Relaxed structures from a DFT study of Hf on Si's site near the interface of HfO2 on Si(001)

They can include metastable forms and reference structures, such as a clean host or a free molecule. Learned potentials proposed many of the starting structures, and made any amorphous part.

A periodic cell (H4Hf40O90Si103, charge -4), relaxed in r2SCAN:
237
Lattice="10.8885 0 0 0 10.8885 0 -0.3885 -0.5417 31.6355" pbc="T T T"
O 1.212 4.071 0.263
Si 7.647 8.356 0.336
Si 0.333 10.334 0.341
Si 5.182 10.55 0.353
Si 2.454 3.024 0.584
Si 7.303 3.146 0.676
Si 5.799 5.033 0.741
Si 10.838 5.032 0.692
Si 2.432 8.077 0.706
Si 9.416 9.472 1.532
Si 6.069 1.412 1.585
Si 1.32 1.213 1.663
Si 9.227 3.819 1.921
Si 6.73 6.81 1.918
Si 3.934 4.187 1.966
Si 1.053 6.696 1.984
Si 3.922 9.357 1.95
Hf 8.247 0.613 2.741
Si 10.637 2.311 3.069
Si 2.612 -0.021 3.193
Si 10.596 8.183 3.188
Si 5.169 2.72 3.306
Si 8.097 5.435 3.274
Si 2.521 5.459 3.332
Si 5.388 8.153 3.316
Si 6.856 9.72 4.39
Si 1.081 3.943 4.5
Si 1.16 9.534 4.534
Si 6.658 4.077 4.597
Si 3.92 6.823 4.639
Si 3.884 1.319 4.663
Si 9.367 6.83 4.664
Si 9.352 1.35 4.892
Si 5.368 -0.025 5.898
Si 10.76 5.425 5.938
Si 2.539 8.198 5.946
Si 7.977 8.255 5.911
Si 10.774 -0.042 6.046
Si 2.5 2.707 5.955
Si 5.279 5.442 5.979
Si 8.01 2.81 6.075
Si 6.636 1.365 7.345
Si 3.896 4.069 7.321
Si 1.209 6.8 7.325
Si 6.651 6.865 7.296
Si 3.948 9.556 7.283
Si 1.211 1.357 7.378
Si 9.385 4.163 7.376
Si 9.358 9.504 7.364
Si 2.604 0.007 8.681
Si 8.005 0.004 8.712
Si 5.267 2.719 8.699
Si 10.722 2.741 8.698
Si 2.566 5.446 8.706
Si 8.023 5.532 8.681
Si 5.266 8.176 8.67
Si 10.729 8.15 8.713
Si 6.664 4.138 10.001
Si 1.232 9.534 10.034
Si 3.904 1.36 10.08
Si 9.367 1.387 10.061
Si 1.193 4.085 10.084
Si 3.943 6.81 10.068
Si 9.373 6.816 10.11
Si 6.609 9.531 10.065
Si -0.119 0.029 11.367
Si 5.244 0 11.425
Si 2.548 2.713 11.439
Si 8.019 2.798 11.369
Si 5.316 5.435 11.41
Si 2.573 8.172 11.402
Si 7.959 8.151 11.413
Si 10.746 5.449 11.454
Si 9.369 9.547 12.639
Si 6.585 1.478 12.66
Si 1.194 1.36 12.832
Si 3.96 4.057 12.761
Si 9.379 4.093 12.828
Si 1.278 6.787 12.787
Si 6.639 6.767 12.841
Si 3.892 9.516 12.825
Si 8.001 0.106 13.803
Si 10.704 8.175 13.945
Si 5.275 2.718 14.146
Si 2.681 5.433 14.11
Si 2.542 0.003 14.203
Si -0.117 2.763 14.199
Si 8.011 5.407 14.218
Si 5.232 8.114 14.16
Si 6.687 9.656 15.142
Si 9.226 1.366 15.32
Si 9.496 6.808 15.407
Si 1.109 9.451 15.422
Si 1.335 4.138 15.54
Si 3.969 1.326 15.585
Si 6.599 4.046 15.607
Si 3.947 6.736 15.66
Si 8.126 8.383 16.37
Si 10.323 -0.258 16.506
Si 2 7.655 16.62
Si 5.567 0.017 16.732
Si 0.363 5.924 16.69
Si 7.67 2.322 16.778
Si 2.932 3 16.881
Si 5.164 5.216 17.086
O 9.181 9.518 17.193
O 7.022 7.67 17.31
O 6.624 1.145 17.363
O 4.06 4.032 17.631
O 10.61 0.438 18
H 8.364 2.88 17.97
H 2.216 8.134 18.01
O 5.03 9.899 17.963
O -0.016 5.453 18.212
O 2.385 2.369 18.316
O 5.778 5.772 18.523
Hf 5.995 8.011 18.972
Hf 9.235 10.233 19.259
Hf 0.994 1.399 19.409
O 7.72 8.993 19.405
O 1.683 10.306 19.531
O 3.925 7.896 19.571
Hf 3.69 9.998 19.664
O 10.583 2.85 19.765
O 8.587 6.168 19.849
O 8.087 0.893 19.867
O 4.31 1.075 19.925
Hf 10.127 4.873 19.925
O 5.959 3.019 20.022
Hf 3.914 3.185 20.101
O 10.114 8.759 20.296
Hf 6.825 4.981 20.394
O 2.472 4.578 20.455
O 8.498 3.783 20.598
O 5.488 9.76 20.619
Hf 6.239 0.937 20.74
O 6.518 7.15 20.721
O 10.491 0.389 20.759
O 2.067 1.978 21.042
O 4.811 5.082 21.009
Hf 3.345 6.631 21.109
Hf 8.377 7.859 21.155
Hf 9.217 2.027 21.332
Hf 0.864 9.595 21.447
O 0.344 5.282 21.526
O 1.519 7.655 21.555
O 2.958 10.078 21.613
O 7.629 9.891 21.891
O 7.335 1.95 22.158
O 4.015 2.916 22.18
Hf 1.676 3.811 22.248
O 4.425 7.673 22.315
O 9.145 6.362 22.417
O -0.228 2.831 22.537
O 6.902 4.964 22.454
O 5.258 0.52 22.617
Hf 3.213 0.898 22.687
Hf 5.702 9.129 22.727
O 3.035 5.437 22.914
O 10.196 8.745 22.859
Hf 0.172 6.766 22.984
O 1.071 -0.235 23.233
Hf 5.018 4.533 23.172
O 7.41 7.958 23.239
O 9.214 0.771 23.417
O 2.045 2.267 23.656
Hf 8.622 9.75 23.712
Hf 7.842 5.996 24.004
Hf 0.213 1.492 24.064
Hf 6.811 1.493 24.073
O 0.865 5.04 24.051
O 5.989 3.238 24.316
O 1.663 7.72 24.313
O 3.326 -0.229 24.438
O 6.652 10.363 24.403
O 5.741 5.978 24.496
O 4.975 8.587 24.733
O 9.946 6.648 24.832
Hf 2.621 5.976 24.943
O 3.681 4.231 25.085
O 8.551 4.412 25.233
Hf 1.663 9.584 25.208
O 0.255 2.869 25.523
O 5.143 1.352 25.598
O 8.799 9.607 25.706
O 0.746 0.42 25.763
O 7.981 1.503 25.78
Hf 10.533 4.816 25.778
O 7.663 7.036 25.823
Hf 4.78 10.28 25.867
Hf 5.688 7.255 26.076
Hf 4.386 2.99 26.424
O 3.688 6.818 26.458
O 1.436 5.668 26.556
Hf 9.419 7.766 26.559
O 0.32 8.746 26.612
O 3.046 9.491 26.712
Hf 7.831 3.254 26.885
O 5.977 4.134 26.895
O 6.196 9.166 27.051
Hf 8 -0.173 27.341
Hf 0.499 1.825 27.341
O 2.526 2.677 27.348
O 9.819 3.396 27.366
O 9.912 6.004 27.522
O 9.816 0.515 27.838
O 4.504 0.277 27.93
O 7.094 1.648 28.058
Hf 2.461 6.676 28.147
O 6.134 6.684 28.086
O 8.933 8.908 28.197
O 1.457 0.217 28.482
O 3.737 5.204 28.617
Hf -0.062 9.722 28.641
O 7.856 4.29 28.749
O 4.764 2.897 28.782
Hf 3.095 9.899 28.775
Hf 5.893 4.849 28.905
O 1.584 8.441 28.893
Hf 10.167 4.627 29.041
O 0.567 2.958 29.092
O 4.194 8.201 29.051
Hf 2.539 3.588 29.185
O 1.271 5.362 29.196
Hf 6.216 8.415 29.193
O 6.899 10.363 29.201
Hf 5.631 1.109 29.325
O 7.416 7.309 30.419
O 4.276 -0.302 30.484
O 10.354 10.204 30.476
O 2.831 2.407 30.762
H 7.129 2.357 30.79
O 5.332 4.904 30.797
O 9.781 5 30.933
H 2.766 6.796 31.257
O 5.976 8.913 31.476
O 1.173 8.736 31.625

A periodic cell (H4Hf40O90Si103, charge -4), relaxed in r2SCAN:
237
Lattice="10.8885 0 0 0 10.8885 0 -0.3885 -0.5417 31.6355" pbc="T T T"
O 1.434 9.377 0.09
O 1.164 4.139 0.245
Si 7.713 8.389 0.348
Si 0.141 10.378 0.399
Si 5.318 10.649 0.386
Si 2.379 3.069 0.56
Si 7.342 3.194 0.718
Si 5.821 5.057 0.738
Si 10.849 5.184 0.669
Si 2.401 8.204 0.71
Si 1.186 1.286 1.662
Si 6.482 1.282 1.702
Si 9.254 9.577 1.666
Si 9.259 4.001 1.899
Si 3.907 4.225 1.908
Si 6.713 6.859 1.904
Si 3.931 9.478 1.913
Si 1.092 6.765 1.993
Si 5.065 2.652 3.116
Si 10.538 8.202 3.129
Si 2.501 -0.01 3.158
Si 10.689 2.587 3.153
Si 2.538 5.485 3.317
Si 8.059 5.488 3.281
Si 5.289 8.14 3.292
Hf 6.763 1.186 4.374
Si 9.326 1.229 4.507
Si 1.163 4.007 4.527
Si 1.105 9.505 4.508
Si 6.719 9.514 4.546
Si 3.786 1.272 4.634
Si 6.671 4.104 4.589
Si 3.907 6.808 4.646
Si 9.38 6.823 4.645
Si 10.694 -0.025 5.927
Si 10.754 5.412 5.924
Si 2.492 8.171 5.92
Si 2.503 2.709 5.958
Si 8.099 2.82 5.963
Si 5.262 5.401 5.957
Si 7.972 8.142 5.965
Si 5.163 10.769 5.985
Si 1.168 1.316 7.307
Si 6.66 1.321 7.272
Si 3.891 4.053 7.323
Si 1.2 6.771 7.327
Si 6.639 6.766 7.313
Si 9.35 9.497 7.316
Si 9.415 4.106 7.371
Si 3.841 9.46 7.37
Si 5.281 2.68 8.646
Si 2.525 -0.013 8.679
Si 7.995 -0.029 8.674
Si 10.742 2.687 8.691
Si 2.561 5.417 8.705
Si 8.007 5.445 8.676
Si 5.267 8.11 8.677
Si 10.706 8.132 8.677
Si 3.902 1.323 10.034
Si 9.361 1.344 10.041
Si 6.657 4.066 10.002
Si 1.196 9.492 10.035
Si 6.605 9.494 10.042
Si 1.198 4.041 10.076
Si 3.94 6.764 10.077
Si 9.366 6.77 10.07
Si 5.232 -0.037 11.397
Si 10.744 -0.012 11.367
Si 2.563 2.672 11.421
Si 8.018 2.744 11.366
Si 5.316 5.382 11.402
Si 10.741 5.414 11.431
Si 2.564 8.139 11.393
Si 7.954 8.104 11.385
Si 6.576 1.429 12.647
Si 9.355 9.498 12.633
Si 1.197 1.319 12.812
Si 3.962 4.012 12.756
Si 9.378 4.057 12.812
Si 1.269 6.75 12.775
Si 6.637 6.727 12.822
Si 3.888 9.483 12.811
Si 7.99 0.056 13.795
Si 10.7 8.139 13.938
Si 5.278 2.68 14.139
Si 2.677 5.396 14.094
Si 5.23 8.077 14.141
Si 2.544 -0.031 14.194
Si -0.112 2.728 14.175
Si 8.011 5.372 14.205
Si 6.679 9.615 15.14
Si 9.231 1.327 15.296
Si 9.493 6.774 15.4
Si 1.106 9.418 15.413
Si 1.333 4.103 15.526
Si 3.969 1.295 15.58
Si 6.601 4.015 15.599
Si 3.945 6.702 15.641
Si 8.128 8.355 16.372
Si 10.324 10.604 16.506
Si 1.999 7.619 16.609
Si 5.567 -0.012 16.728
Si 0.36 5.886 16.682
Si 7.681 2.291 16.76
Si 2.931 2.973 16.875
Si 5.165 5.192 17.081
O 9.181 9.494 17.192
O 6.637 1.112 17.343
O 7.027 7.644 17.315
O 4.058 4.009 17.615
O 10.609 0.421 17.995
H 8.383 2.843 17.95
H 2.215 8.088 18
O 5.032 9.882 17.967
O -0.022 5.427 18.204
O 2.376 2.351 18.306
O 5.767 5.755 18.519
Hf 5.992 8 18.971
Hf 9.229 10.232 19.262
Hf 0.992 1.395 19.414
O 7.712 8.993 19.401
O 1.686 10.304 19.536
O 3.924 7.896 19.573
Hf 3.694 10 19.676
O 10.58 2.844 19.767
O 8.086 0.896 19.872
O 4.319 1.075 19.923
Hf 10.126 4.869 19.931
O 8.589 6.164 19.853
O 5.962 3.019 20.033
Hf 3.917 3.184 20.121
O 10.108 8.76 20.298
Hf 6.827 4.976 20.407
O 2.475 4.58 20.458
O 8.5 3.782 20.611
O 5.487 9.761 20.631
O 6.517 7.142 20.716
O 10.489 0.387 20.76
Hf 6.243 0.932 20.754
O 2.071 1.981 21.043
O 4.812 5.083 21.019
Hf 3.348 6.636 21.117
Hf 8.372 7.861 21.157
Hf 9.218 2.023 21.345
O 0.345 5.289 21.527
Hf 0.864 9.601 21.457
O 1.523 7.661 21.558
O 2.959 10.082 21.621
O 7.629 9.902 21.887
O 7.333 1.953 22.172
O 4.014 2.922 22.192
Hf 1.678 3.821 22.255
O 4.431 7.679 22.322
O 9.146 6.374 22.421
O -0.224 2.839 22.54
O 6.903 4.967 22.467
O 5.25 0.521 22.629
Hf 3.205 0.899 22.705
Hf 5.701 9.142 22.741
O 3.035 5.45 22.92
O 10.203 8.757 22.859
Hf 0.173 6.777 22.987
O 1.079 -0.216 23.236
Hf 5.016 4.549 23.187
O 7.411 7.97 23.236
O 9.227 0.78 23.408
O 2.046 2.281 23.664
Hf 8.626 9.764 23.71
Hf 7.845 6.012 24.013
Hf 0.216 1.506 24.075
Hf 6.807 1.504 24.09
O 0.869 5.056 24.054
O 5.966 3.245 24.34
O 1.661 7.742 24.319
O 6.67 10.374 24.403
O 3.322 -0.214 24.461
O 5.746 5.997 24.506
O 4.974 8.61 24.744
O 9.951 6.666 24.834
Hf 2.624 6.004 24.953
O 3.68 4.258 25.093
O 8.556 4.43 25.233
Hf 1.663 9.598 25.238
O 0.262 2.885 25.531
O 5.156 1.355 25.62
O 8.825 9.628 25.703
O 0.745 0.433 25.774
O 7.992 1.526 25.777
Hf 10.54 4.834 25.78
O 7.672 7.06 25.828
Hf 4.773 10.292 25.896
Hf 5.698 7.279 26.089
Hf 4.401 3.013 26.419
O 3.689 6.855 26.464
O 1.441 5.696 26.56
Hf 9.434 7.792 26.565
O 0.34 8.754 26.647
O 3.038 9.524 26.752
Hf 7.84 3.277 26.893
O 5.984 4.16 26.901
O 6.205 9.193 27.05
Hf 8.01 -0.156 27.341
O 2.538 2.694 27.345
Hf 0.501 1.843 27.354
O 9.823 3.416 27.367
O 9.918 6.023 27.518
O 9.823 0.531 27.849
O 4.508 0.3 27.953
O 7.114 1.673 28.059
O 6.129 6.716 28.096
Hf 2.467 6.719 28.159
O 8.936 8.927 28.197
O 1.449 0.242 28.526
O 3.744 5.241 28.616
Hf -0.07 9.745 28.697
O 4.768 2.923 28.787
O 7.862 4.316 28.754
Hf 3.104 9.942 28.823
Hf 5.9 4.88 28.909
O 1.589 8.479 28.95
Hf 10.179 4.665 29.039
O 0.576 2.993 29.087
O 4.2 8.251 29.073
O 6.916 -0.499 29.196
Hf 2.552 3.617 29.173
O 1.285 5.392 29.19
Hf 6.235 8.441 29.226
Hf 5.652 1.135 29.328
O 7.434 7.326 30.418
O 4.335 -0.207 30.532
O 10.242 10.229 30.5
O 2.785 2.43 30.76
H 7.117 2.406 30.829
O 5.328 4.923 30.796
O 9.801 5.137 30.903
H 2.685 6.951 31.211
O 5.992 8.916 31.46

A periodic cell (H4Hf40O90Si103, charge -3, net moment 1 μB), relaxed in r2SCAN:
237
Lattice="10.8885 0 0 0 10.8885 0 -0.3885 -0.5417 31.6355" pbc="T T T"
O 1.6 9.422 0.04
O 1.2 4.143 0.274
Si 7.625 8.297 0.29
Si 0.299 10.399 0.335
Si 5.291 10.662 0.357
Si 2.416 3.069 0.569
Si 7.409 3.3 0.628
Si 5.781 5.062 0.704
Si -0.001 5.197 0.673
Si 2.491 8.211 0.713
Si 9.466 9.272 1.426
Si 6.387 1.446 1.584
Si 1.234 1.289 1.691
Si 9.291 4.02 1.911
Si 6.688 6.825 1.92
Si 3.969 4.138 1.953
Si 1.159 6.773 1.987
Si 3.976 9.491 1.953
Hf 8.043 -0.037 2.941
Si 2.561 0.015 3.202
Si 10.711 2.588 3.163
Si 10.614 8.161 3.209
Si 5.227 2.654 3.259
Si 2.593 5.463 3.303
Si 8.05 5.468 3.295
Si 5.32 8.136 3.316
Si 1.19 4.014 4.537
Si 1.152 9.534 4.546
Si 3.9 1.31 4.644
Si 6.648 4.044 4.584
Si 9.4 1.339 4.677
Si 3.927 6.806 4.667
Si 9.371 6.805 4.674
Si 6.663 9.491 4.681
Si 10.755 5.4 5.947
Si 5.275 -0.044 5.995
Si 10.744 -0.023 6
Si 2.538 2.691 5.967
Si 8.023 2.718 5.976
Si 5.293 5.404 5.981
Si 7.996 8.134 6.031
Si 2.524 8.179 5.952
Si 6.647 1.337 7.336
Si 3.913 4.051 7.342
Si 9.373 4.078 7.334
Si 1.208 6.773 7.334
Si 3.895 9.51 7.343
Si 1.207 1.327 7.357
Si 6.654 6.762 7.364
Si 9.372 9.501 7.365
Si 2.564 -0.022 8.7
Si 7.999 -0.025 8.709
Si 5.285 2.687 8.7
Si 10.726 2.704 8.682
Si 2.568 5.421 8.71
Si 8.033 5.429 8.696
Si 5.262 8.131 8.679
Si 10.726 8.129 8.706
Si 6.668 4.078 10.028
Si 1.217 9.499 10.048
Si 3.905 1.324 10.065
Si 9.37 1.351 10.052
Si 1.192 4.051 10.072
Si 3.941 6.776 10.077
Si 9.374 6.766 10.086
Si 6.611 9.494 10.058
Si -0.132 -0.007 11.37
Si 5.243 -0.033 11.414
Si 2.552 2.681 11.425
Si 8.026 2.745 11.38
Si 5.315 5.4 11.408
Si 10.746 5.416 11.443
Si 2.574 8.144 11.403
Si 7.959 8.102 11.393
Si 9.36 9.503 12.629
Si 6.587 1.431 12.661
Si 1.2 1.324 12.82
Si 3.955 4.026 12.754
Si 9.381 4.062 12.821
Si 6.639 6.732 12.833
Si 1.272 6.758 12.777
Si 3.894 9.488 12.821
Si 7.996 0.056 13.807
Si 10.701 8.146 13.946
Si 5.276 2.69 14.142
Si 2.677 5.404 14.104
Si 2.546 -0.027 14.201
Si -0.113 2.729 14.185
Si 8.011 5.375 14.212
Si 5.233 8.083 14.154
Si 6.685 9.615 15.149
Si 9.233 1.33 15.305
Si 9.489 6.778 15.405
Si 1.113 9.424 15.423
Si 1.331 4.105 15.529
Si 3.968 1.303 15.58
Si 6.6 4.022 15.605
Si 3.941 6.712 15.651
Si 8.128 8.355 16.389
Si 10.325 -0.281 16.518
Si 1.995 7.624 16.626
Si 5.566 -0.006 16.734
Si 0.356 5.888 16.689
Si 7.68 2.296 16.772
Si 2.929 2.977 16.882
Si 5.161 5.199 17.089
O 9.183 9.495 17.198
O 7.018 7.647 17.321
O 6.635 1.117 17.351
O 4.056 4.012 17.621
O 10.599 0.431 18.001
H 8.379 2.848 17.962
H 2.192 8.079 18.024
O 5.023 9.888 17.965
O -0.02 5.432 18.21
O 2.374 2.354 18.309
O 5.762 5.761 18.525
Hf 5.984 8.009 18.981
Hf 9.222 10.239 19.268
Hf 0.984 1.402 19.417
O 7.707 8.999 19.401
O 1.676 10.307 19.531
O 3.916 7.901 19.565
Hf 3.683 10.005 19.673
O 10.573 2.85 19.767
O 8.58 6.17 19.844
O 8.079 0.904 19.873
O 4.309 1.079 19.921
Hf 10.115 4.874 19.931
O 5.955 3.023 20.023
Hf 3.911 3.188 20.11
O 10.105 8.763 20.292
O 2.467 4.581 20.449
Hf 6.82 4.981 20.402
O 8.491 3.786 20.607
O 5.481 9.764 20.621
O 6.511 7.15 20.722
O 10.481 0.392 20.763
Hf 6.233 0.941 20.75
O 2.063 1.984 21.043
O 4.804 5.086 21.012
Hf 3.336 6.637 21.106
Hf 8.371 7.865 21.154
Hf 9.207 2.03 21.344
O 0.339 5.292 21.521
O 1.512 7.663 21.549
Hf 0.855 9.602 21.45
O 2.949 10.086 21.617
O 7.625 9.905 21.883
O 7.321 1.962 22.171
O 4.013 2.921 22.183
Hf 1.667 3.822 22.246
O 4.419 7.681 22.309
O 9.137 6.367 22.411
O -0.233 2.845 22.538
O 6.896 4.959 22.461
O 5.245 0.521 22.622
Hf 3.203 0.907 22.692
Hf 5.696 9.138 22.723
O 10.186 8.754 22.848
O 3.024 5.452 22.905
Hf 0.163 6.78 22.976
O 1.062 -0.222 23.238
Hf 5.005 4.546 23.172
O 7.407 7.97 23.233
O 9.214 0.787 23.41
O 2.039 2.283 23.656
Hf 8.616 9.768 23.704
O 0.858 5.058 24.046
Hf 7.839 6.008 24.001
Hf 0.208 1.509 24.068
Hf 6.801 1.511 24.088
O 5.948 3.25 24.347
O 1.648 7.747 24.305
O 6.661 10.381 24.4
O 3.312 -0.205 24.45
O 5.737 5.996 24.485
O 4.965 8.617 24.718
O 9.942 6.666 24.828
Hf 2.609 6.009 24.93
O 3.669 4.266 25.071
O 8.548 4.43 25.236
Hf 1.655 9.607 25.211
O 0.256 2.89 25.525
O 5.15 1.359 25.614
O 8.809 9.629 25.701
O 0.742 0.44 25.769
O 7.984 1.531 25.781
Hf 10.533 4.836 25.772
O 7.662 7.059 25.814
Hf 4.767 10.297 25.87
Hf 5.683 7.277 26.051
Hf 4.402 3.03 26.391
O 3.679 6.863 26.433
O 1.433 5.696 26.548
Hf 9.416 7.787 26.551
O 0.322 8.764 26.627
O 3.035 9.518 26.728
Hf 7.84 3.282 26.899
O 5.983 4.159 26.906
O 6.189 9.186 27.039
Hf 8.008 -0.149 27.333
Hf 0.506 1.854 27.343
O 2.547 2.696 27.338
O 9.826 3.425 27.373
O 9.92 6.029 27.52
O 9.82 0.538 27.835
O 4.503 0.295 27.934
O 6.114 6.713 28.049
O 7.111 1.673 28.064
Hf 2.465 6.709 28.128
O 8.934 8.926 28.195
O 1.454 0.243 28.494
O 3.747 5.226 28.555
Hf -0.064 9.742 28.635
O 4.775 2.924 28.807
O 7.855 4.325 28.76
Hf 3.086 9.932 28.787
Hf 5.898 4.897 28.907
O 1.582 8.47 28.915
Hf 10.198 4.671 29.035
O 4.187 8.23 29.05
O 0.59 2.996 29.085
Hf 2.571 3.613 29.168
O 1.301 5.391 29.192
Hf 6.195 8.439 29.159
O 6.905 10.378 29.186
Hf 5.635 1.128 29.304
O 7.305 7.227 30.378
O 4.311 -0.258 30.492
O 10.324 10.243 30.472
O 2.8 2.419 30.762
H 7.256 2.502 30.77
O 5.226 4.954 30.777
O 9.829 5.142 30.911
H 2.784 6.926 31.244
O 6.024 8.947 31.49

A periodic cell (H4Hf40O90Si103, charge -3, net moment 1 μB), relaxed in r2SCAN:
237
Lattice="10.8885 0 0 0 10.8885 0 -0.3885 -0.5417 31.6355" pbc="T T T"
O 1.442 9.38 0.091
O 1.168 4.139 0.248
Si 7.722 8.397 0.348
Si 0.149 10.379 0.398
Si 5.325 10.654 0.389
Si 2.383 3.067 0.552
Si 7.352 3.21 0.714
Si 5.822 5.064 0.732
Si 10.857 5.189 0.666
Si 2.409 8.206 0.705
Si 1.197 1.286 1.659
Si 6.496 1.299 1.709
Si 9.26 9.587 1.668
Si 9.267 4.006 1.896
Si 3.909 4.226 1.899
Si 6.72 6.863 1.898
Si 3.938 9.48 1.911
Si 1.097 6.77 1.987
Si 10.695 2.587 3.143
Si 5.084 2.69 3.141
Si 10.543 8.206 3.124
Si 2.513 -0.006 3.159
Si 2.537 5.483 3.308
Si 8.062 5.492 3.272
Si 5.288 8.13 3.283
Hf 6.79 1.153 4.342
Si 9.353 1.226 4.507
Si 1.164 4.004 4.517
Si 1.115 9.502 4.5
Si 6.711 9.492 4.545
Si 3.809 1.278 4.629
Si 6.662 4.104 4.566
Si 3.907 6.801 4.637
Si 9.386 6.823 4.638
Si 10.706 -0.035 5.921
Si 2.506 2.707 5.945
Si 8.094 2.798 5.943
Si 5.261 5.399 5.947
Si 10.754 5.408 5.912
Si 2.492 8.163 5.909
Si 7.976 8.133 5.959
Si 5.175 10.759 5.983
Si 1.171 1.315 7.293
Si 6.653 1.316 7.267
Si 3.887 4.054 7.311
Si 9.402 4.104 7.346
Si 1.196 6.768 7.313
Si 6.637 6.762 7.302
Si 9.349 9.495 7.302
Si 3.835 9.46 7.354
Si 5.275 2.681 8.633
Si 2.522 -0.015 8.663
Si 7.989 -0.035 8.657
Si 10.734 2.684 8.666
Si 2.556 5.415 8.688
Si 8.002 5.44 8.66
Si 5.261 8.107 8.658
Si 10.703 8.129 8.661
Si 3.898 1.32 10.016
Si 9.354 1.341 10.018
Si 6.654 4.063 9.986
Si 9.359 6.766 10.05
Si 1.195 9.49 10.015
Si 6.602 9.489 10.022
Si 1.192 4.037 10.052
Si 3.935 6.761 10.057
Si 5.231 -0.04 11.382
Si 10.744 -0.014 11.35
Si 2.557 2.671 11.404
Si 8.014 2.739 11.351
Si 5.308 5.381 11.388
Si 10.731 5.408 11.414
Si 2.561 8.141 11.375
Si 7.946 8.097 11.372
Si 6.579 1.422 12.637
Si 9.349 9.495 12.612
Si 3.949 4.017 12.743
Si 1.256 6.755 12.749
Si 1.196 1.317 12.797
Si 9.369 4.054 12.798
Si 6.628 6.723 12.81
Si 3.884 9.481 12.796
Si 7.986 0.047 13.802
Si 10.694 8.14 13.942
Si 5.274 2.682 14.133
Si 2.662 5.401 14.091
Si 5.223 8.076 14.138
Si 2.541 -0.035 14.19
Si -0.119 2.724 14.167
Si 8.003 5.368 14.2
Si 6.678 9.601 15.145
Si 9.235 1.321 15.297
Si 9.48 6.769 15.402
Si 1.11 9.415 15.419
Si 1.322 4.096 15.519
Si 3.965 1.296 15.571
Si 6.597 4.016 15.6
Si 3.933 6.708 15.639
Si 8.121 8.347 16.398
Si 10.325 10.601 16.528
Si 1.988 7.613 16.629
Si 5.561 -0.016 16.735
Si 0.346 5.874 16.696
Si 7.681 2.289 16.768
Si 2.923 2.967 16.88
Si 5.155 5.195 17.09
O 9.179 9.489 17.196
O 6.637 1.107 17.336
O 7.008 7.642 17.323
O 4.047 4.01 17.597
O 10.598 0.422 18.007
H 8.38 2.838 17.96
H 2.189 8.064 18.028
O 5.021 9.884 17.965
O -0.023 5.42 18.215
O 2.362 2.34 18.295
O 5.751 5.755 18.525
Hf 5.984 8.001 18.997
Hf 9.225 10.234 19.283
Hf 0.991 1.399 19.434
O 7.712 8.99 19.402
O 1.681 10.303 19.538
O 3.919 7.898 19.575
Hf 3.689 10.005 19.689
O 10.574 2.843 19.772
O 8.083 0.901 19.879
O 4.323 1.075 19.922
O 8.583 6.158 19.851
O 5.967 3.02 20.037
Hf 10.12 4.866 19.95
Hf 3.925 3.183 20.157
O 10.109 8.757 20.303
Hf 6.829 4.971 20.427
O 2.477 4.578 20.466
O 8.501 3.781 20.635
O 5.49 9.753 20.628
O 6.517 7.138 20.728
O 10.486 0.386 20.769
Hf 6.242 0.926 20.766
O 4.813 5.079 21.033
O 2.075 1.982 21.051
Hf 3.345 6.636 21.128
Hf 8.374 7.861 21.167
Hf 9.215 2.018 21.366
O 0.347 5.291 21.534
Hf 0.863 9.598 21.466
O 1.524 7.661 21.562
O 2.958 10.081 21.626
O 7.636 9.901 21.883
O 7.325 1.95 22.185
O 4.022 2.915 22.209
Hf 1.675 3.825 22.27
O 4.43 7.681 22.325
O 9.146 6.371 22.42
O -0.222 2.842 22.546
O 6.904 4.96 22.481
O 5.244 0.507 22.633
Hf 3.2 0.89 22.724
Hf 5.704 9.139 22.75
O 3.035 5.453 22.925
O 10.204 8.757 22.86
Hf 0.173 6.779 22.994
O 1.083 -0.211 23.239
Hf 5.015 4.553 23.204
O 7.417 7.972 23.239
O 9.233 0.783 23.403
O 2.046 2.284 23.672
Hf 8.628 9.769 23.715
Hf 7.85 6.014 24.021
Hf 0.216 1.508 24.085
Hf 6.802 1.505 24.105
O 0.87 5.058 24.059
O 1.658 7.747 24.322
O 5.953 3.245 24.365
O 6.681 10.374 24.401
O 3.318 -0.215 24.474
O 5.75 6.002 24.51
O 4.978 8.615 24.747
O 9.95 6.669 24.837
Hf 2.624 6.013 24.96
O 3.679 4.267 25.093
O 8.559 4.432 25.236
Hf 1.661 9.597 25.251
O 0.265 2.888 25.537
O 5.16 1.347 25.628
O 8.835 9.632 25.705
O 0.741 0.433 25.78
O 8 1.531 25.776
Hf 10.541 4.835 25.785
O 7.674 7.064 25.831
Hf 4.769 10.29 25.909
Hf 5.701 7.282 26.095
Hf 4.411 3.02 26.411
O 3.691 6.863 26.467
O 1.441 5.702 26.563
Hf 9.433 7.794 26.572
O 0.343 8.751 26.66
O 3.037 9.522 26.764
Hf 7.843 3.283 26.898
O 5.988 4.171 26.903
O 6.209 9.197 27.052
Hf 8.015 -0.15 27.343
O 2.546 2.699 27.342
Hf 0.506 1.846 27.361
O 9.825 3.42 27.373
O 9.919 6.025 27.521
O 9.826 0.535 27.854
O 4.506 0.301 27.959
O 7.114 1.679 28.055
O 6.135 6.723 28.098
Hf 2.465 6.723 28.161
O 8.934 8.931 28.201
O 1.45 0.246 28.531
O 3.747 5.25 28.615
Hf -0.068 9.748 28.699
O 4.772 2.931 28.786
O 7.862 4.319 28.759
Hf 3.104 9.944 28.836
Hf 5.903 4.889 28.908
Hf 10.184 4.668 29.041
O 1.594 8.483 28.96
O 0.583 2.998 29.089
O 4.212 8.264 29.087
O 6.919 -0.49 29.198
Hf 2.561 3.622 29.168
O 1.288 5.396 29.192
Hf 6.244 8.449 29.224
Hf 5.651 1.142 29.321
O 7.439 7.332 30.422
O 4.342 -0.193 30.545
O 10.245 10.232 30.505
O 2.792 2.431 30.756
H 7.134 2.404 30.833
O 5.321 4.932 30.794
O 9.802 5.142 30.905
H 2.695 6.95 31.209
O 6.009 8.933 31.47
